First-principles data

| formula | case | functional | remark | result |
|---|---|---|---|---|
| cyclo[C(C)CCHCHCHCH]* on Mo(110) | - | r2SCAN+rVV10//rev-vdW-DF2 | the same calculation in rev-vdW-DF2 missed its lab check | formation energy (against CH4(g) and H2(g)) 6.89 eV |
| RuH(PF2)(PF3) adsorbed on Ru(0001) | - | optB88-vdW//rev-vdW-DF2 | the same calculation in rev-vdW-DF2 missed its lab check | formation energy (against Ru(s), HF(g), PH3(g) and H2(g)) -5.28 eV |
| one added water molecule (whole or as two hydroxyls) in amorphous InGaZnO4 | at a site beside a void where it rests at charge 0 as two hydroxyls, with O bonded to Zn at 2.01 Å, Zn at 2.06 Å, In at 2.20 Å, and O bonded to Ga at 2.02 Å, In at 2.12 Å, Fermi level at the conduction band minimum, against water vapour | HSE06 | a learned potential made the glass; not checked against measurements, and a related check on crystals missed; without dispersion; one site in one model | formation energy (charge 0) -0.81 eV |